r²SCAN gives Al₃Ni₂ (Immm, orthorhombic) a lowest optical phonon frequency at Γ (imaginary shown as negative) of 94.04 cm^-1.
SevenNet-l3i5 (machine-learned potential) predicts that AgZnGe (F-43m, cubic) has a lowest optical phonon frequency at Γ (imaginary shown as negative) of 94.92 cm^-1.